DFT results

## Al4N2PAs (R3m)
DFT-r2SCAN results
wavenumber of the lowest-lying optical phonon at the Brillouin zone centre (negative if imaginary): 77.50 cm^-1